{"compound": "near-interfacial H_i defect in the SiO₂-on-4H-SiC(112̄0) structure", "system": "0.1 Å into the amorphous SiO2 from interface 1, bonded to 1 C at charge +1, bonded to 2 Si at charge -1, Fermi level at the VBM of 4H-SiC, against H2 molecules", "method": "HSE", "remark": "one site in one model; its depth differs with its charge; not checked against measurements", "E^f (q = -1) [eV]": 4.02}
{"compound": "wurtzite zinc oxide", "system": "Rh substitutional on Zn, charge +1, spin 1, about C3v symmetry, nucleus: Zn with 4 O at 1.96 to 1.97 Å, 3.34 Å from the atom with the most spin, mean of 6 alike", "method": "DD-PBE0 on HSE06 geometries", "remark": "the isotropic part lacks core polarization", "isotropic hyperfine coupling constant of ⁶⁷Zn [MHz]": 1.05, "⁶⁷Zn dipolar hyperfine coupling T (A∥ = a_iso + 2T) [MHz]": -0.41}
{"compound": "cubic magnesium oxide", "space_group": "Fm3̄m", "system": "Ga–Sc complex (Ga_Mg–Sc_Mg), in its lowest form at each charge", "method": "HSE", "remark": "the pair may not be bound; not checked against measurements", "defect relaxation volume in charge state +2 at EF = E_VBM [Å3]": 5.4, "relaxation volume for q = +2, EF at the CBM [Å3]": 26.1, "lowest (most negative or least positive) strain derivative of the formation energy among defect orientations, (001) biaxial tension, charge state +2, Fermi level at the valence band maximum [meV/%]": -82, "upper bound over defect orientations of the formation energy change per unit tensile biaxial strain in the (001) plane, charge +2, Fermi level at VBM [meV/%]": -75, "rate of change of the formation energy with uniaxial-stress tensile strain along [110], q = +2, Fermi energy at the valence band edge, lowest value over orientations [meV/%]": -41, "maximum strain derivative of the defect formation energy over orientations, uniaxial tension along [110], charge state +2, Fermi level at the VBM [meV/%]": -36}
{"compound": "amorphous 3:2:1 indium-gallium-zinc oxide", "system": "O atom (bonded to 3 In and 1 Ga; 3.22 Å from the defect) at interstitial H (charge +1; as a hydroxyl; nearest metals In at 2.6 Å, In at 2.7 Å, In at 2.7 Å, Ga at 2.8 Å and In at 3.0 Å)", "method": "r²SCAN", "remark": "such values missed their lab check; a learned potential made the glass", "¹⁷O quadrupole coupling C_Q (eQV_zz/h) [MHz]": -2.34, "ηQ": 0.58}
{"compound": "bare Al(111)", "system": "ordered monolayer of the carboxylic acid C5H10O2 (R-COOH → RCOO* + ½ H2, R = butyl), 3.63 molecules per nm², 1 per cell", "method": "rev-vdW-DF2", "no. of gauche bonds in tails [per cell]": 0, "mean number of adsorbate–substrate bonds [per molecule]": 2, "average length of the bonds between the molecule's oxygen and surface aluminum [Å]": 1.93}
{"compound": "cubic nickel monoaluminide", "space_group": "Pm3̄m", "system": "random substitution of aluminum by vanadium, 2.8 per 100 lattice sites, or 6% of the Al sites, begun with parallel moments", "method": "GGA-PBEsol", "typical dNN(V–V) [Å]": 4.49, "typical dNN(V→Al) [Å]": 2.86, "typical dNN(V→Ni) [Å]": 2.44, "typical dNN(Al–Al) [Å]": 2.85, "typical dNN(Al→Ni) [Å]": 2.47, "typical dNN(Ni–Ni) [Å]": 2.85}
{"compound": "α-cristobalite SiO₂(101) surface with 4.9 single silanol groups/nm²", "system": "reaction O-TaCl4* + H2 → O-TaHCl3* + HCl (co-reactant's ligand exchange; following O-H* + TaCl5 → O-TaCl4* + HCl; the grafted Ta is bonded to one O and one OH of the surface), 1.63 nm² cell", "method": "rev-vdW-DF2//r²SCAN+rVV10", "remark": "r2SCAN+rVV10 missed its lab check on barriers", "activation energy Ea measured from the adsorbed state [eV]": 1.36, "TS energy relative to isolated reactants [eV]": 1.27, "ΔE‡_rev (adsorbed products → TS) [eV]": 0.10, "overall barrier for reaction and desorption, taken as the largest uphill energy difference from any earlier to any later state [eV]": 1.51}
{"compound": "aqueous H₂SO₅ oxidation of the Si–H bond in the SiGe model cluster SiH₂(GeH₃)–H", "system": "3 further explicit waters, etchant at 1 mol/L, its parts already together, one-step oxidation", "method": "r²SCAN-D4/SMD//B3LYP-D4", "remark": "this method missed its lab check; B3LYP-D4 and ωB97M-V disagree, so the saddle may be misplaced", "maximum Gibbs energy rise from the reactants or any minimum to a later transition state at 25 °C [kJ mol⁻¹]": 74.1, "log10 of the pseudo-first-order Eyring rate constant per bond in s⁻¹ at 25 °C and 1 mol/L preassociated etchant": -0.2}
{"compound": "N vacancy near the Si₃N₄/GaN interface, polar faces of GaN", "system": "1.4 Å into the GaN from interface 1, the Ga face, (0001), of GaN against Si3N4", "method": "HISS", "remark": "one site in one model; shallow levels aren't counted; a lower state of another sort isn't counted", "most stable defect charge state with the Fermi energy at the valence-band maximum of GaN [e]": 3, "q (EF at GaN CBM) [e]": -1}
{"compound": "amorphous In-Zn oxide (In:Zn = 1:3)", "system": "O atom (bonded to 1 In and 3 Zn; 3.08 Å from the defect) at interstitial H (charge +1; as a hydroxyl; nearest metals Zn at 2.3 Å, In at 2.5 Å, In at 2.5 Å, In at 2.7 Å and In at 2.8 Å)", "method": "r²SCAN", "remark": "not checked against measurements; a learned potential made the glass; without the cell's charged background, about 0.2 eV higher per unit of positive charge; with the core hole its sign may differ", "O 1s binding energy shift without final-state effects, relative to the O average in the defect-free film [eV]": 0.02, "defect-induced initial-state shift in the O 1s binding energy of the same atom [eV]": 0.07}
{"compound": "amorphous 1:2:1 indium-gallium-zinc oxide", "system": "O atom (bonded to 1 In and 2 Ga; 3.32 Å from the defect) at an O vacancy (charge +2; the missing O was bonded to 1 In, 2 Ga and 1 Zn; nearest metals In at 2.2 Å, Ga at 2.3 Å, Ga at 2.3 Å, Zn at 2.4 Å and Ga at 3.2 Å)", "method": "LAK on r²SCAN geometries", "remark": "such values missed their lab check; a learned potential made the glass; includes a lasting rearrangement of the glass; the sign means little, as η is near 1", "¹⁷O quadrupole coupling C_Q (eQV_zz/h) [MHz]": 3.56}
{"compound": "a shorted capacitor of polar (Pca21) Hf0.5Zr0.5O2 (001) between O-ended RuO2(100) electrodes", "system": "8 cation planes thick, ordered alloy, rutile RuO2 strained to fit the film, abrupt single-domain model, polarization counted from cubic fluorite, with 1/2 N added for each outermost cation at its top interface, polarized toward the top interface", "method": "r²SCAN+rVV10", "remark": "not checked against measurements", "zero-field OOP polarization of the mid-film geometry (ref. cubic fluorite) [μC/cm²]": 52.6, "out-of-plane strain εzz in the middle of the film (vs. bulk at the same in-plane lattice constants) [%]": -0.5, "average out-of-plane polar off-centering of cations relative to anions in the bulk [Å]": 0.29}
{"compound": "alpha-alumina", "system": "Mg–Zn complex (Mg_Al–Zn_Al), charge 0, spin 1, about C1 symmetry, nucleus: Zn with 6 O at 1.92 to 2.24 Å, part of the defect, 2.24 Å from the atom with the most spin", "method": "r²SCAN on HSE06 geometries", "remark": "the sign means little, as η is near 1", "eQV_zz/h (⁶⁷Zn) [MHz]": -12.1}
{"compound": "surface reaction H₂* + Br* → HBr* + H* on the Si-terminated Mo₅Si₃(110) surface", "method": "rev-vdW-DF2", "remark": "not checked against measurements", "ΔEr (each adsorbed species calculated separately) [eV]": 1.01}
{"compound": "gas-phase ion-pair formation e⁻ + InMe2(NMe3) → InMe2⁻ + NMe3⁺ + e⁻", "method": "CCSD(T)//ωB97X-D3(BJ)", "remark": "not checked against measurements", "thermochemical threshold at 0 K [eV]": 7.26}
{"compound": "a-Ga-Zn-O (cation ratio Ga:Zn = 1:5)", "system": "Zn atom (with a share of the trapped electrons; neighbours O at 1.89 and 1.93 Å; nearest metal Ga at 2.45 Å; 1.57 Å from the defect) at an O vacancy (charge 0; the missing O was bonded to 1 Ga and 2 Zn; nearest metals Zn at 1.6 Å, Zn at 1.6 Å, Ga at 1.6 Å, Zn at 3.2 Å and Zn at 3.4 Å)", "method": "r²SCAN", "remark": "not checked against measurements; a learned potential made the glass; with the core hole its sign may differ", "Zn 1s binding energy shift without final-state effects, relative to the Zn average in the defect-free film [eV]": 0.99, "defect-induced initial-state shift in the Zn 1s binding energy of the same atom [eV]": 1.02}
{"compound": "zinc-blende indium phosphide", "space_group": "F4̄3m", "system": "Sn–H complex (Sn_In–Hᵢ), charge 0, C3v symmetry, local vibrational mode: the highest of 4, mainly a stretch of P-H", "method": "HSE06 at r²SCAN's lattice", "vibrational wavenumber in the harmonic approximation using a cell with 64 sites and a single k point [cm⁻¹]": 2213}
{"compound": "baddeleyite-type hafnium oxide", "system": "Sn–Ta complex (Sn_Hf–Ta_Hf), net spin 0 μB at charge -1 and 1 μB at charge -2, in a metastable form at charge -1", "method": "r²SCAN", "remark": "from an extrapolated curve; such barriers missed their lab check, and real ones can be far lower", "ΔEb for electron capture, q = -1 (classical, from potential energy curves along the configuration coordinate) [eV]": 0.05, "non-radiative electron-capture barrier by Marcus theory, starting from charge state -1 [eV]": 0.05}
{"compound": "reaction HCHO* → CH₂* + O* on Mo(110) with 1.1 toluene per nm² preadsorbed", "system": "1.75 nm² cell", "method": "rev-vdW-DF2", "remark": "this method missed its lab check on clean surfaces' barriers; the clean surface's cell may differ in width", "ΔΔE_TS (covered − clean, each vs. gas phase) [eV]": -0.02}
{"compound": "gaseous Rh(MeCp)(C2H4)", "system": "name: (ethylene)(methylcyclopentadienyl)rhodium", "method": "binary-encounter-Bethe (BEB) theory on G0W0 levels//ωB97X-D3(BJ)", "remark": "not checked against measurements", "electron-impact TICS at 8 eV [Å²]": 0.338, "electron-impact TICS at 10 eV [Å²]": 1.64, "electron-impact TICS at 12 eV [Å²]": 3.49, "electron-impact TICS at 15 eV [Å²]": 6.82, "electron-impact TICS at 20 eV [Å²]": 12.9, "electron-impact TICS at 30 eV [Å²]": 21.4}
{"compound": "amorphous Ga-Zn oxide (Ga:Zn = 2:1)", "system": "O atom (bonded to 1 Ga and 2 Zn; 2.01 Å from the defect) at interstitial H (charge -1; as a hydroxyl; nearest metals Ga at 2.5 Å, Zn at 2.6 Å, Ga at 2.7 Å, Zn at 2.7 Å and Zn at 2.9 Å)", "method": "HSE06 on r²SCAN geometries", "remark": "such values missed their lab check; a learned potential made the glass; metals trap two of the electrons; includes a lasting rearrangement of the glass", "¹⁷O quadrupole coupling C_Q (eQV_zz/h) [MHz]": 5.23}
{"compound": "bare (100) face of TiN", "system": "C atom (in CH3In; bonded to 3 H and In) of the adsorbed product of the step InMe2* → InMe* + Me* (earlier: InMe3 dissociates at its bond to Me), coverage 0.86 per nm²", "method": "PBEsol ΔSCF on r²SCAN+rVV10 geometries", "remark": "its lab check passed, but had no case like this; the program warned about the relaxation's electronic state; the product may have lower forms", "BE(C 1s) relative to the Fermi edge with single-line experimental calibration [eV]": 283.95}
{"compound": "bilayer of PtSSe (Se-Pt-S from the bottom) on PtSe₂ in AbC AcB stacking", "system": "sites lettered from the bottom, anions in capitals, strained to a common lattice", "method": "optB86b-vdW", "remark": "not checked against measurements", "electrostatic potential jump from the vacuum below to the vacuum above [mV]": -610.8, "rigid-layer shear mode frequency [cm⁻¹]": 18.1, "rigid-layer LBM frequency [cm⁻¹]": 27.0}
{"compound": "hexagonal beryllium oxide", "space_group": "P6₃mc", "system": "wurtzite structure, in tension along [2-1-10], other stresses relaxed", "method": "r²SCAN", "minimum acoustic wave modulus ρv_min² (15% strain in tension) [GPa]": 69.7, "minimum acoustic wave modulus ρv_min² (20% strain in tension) [GPa]": 35.3}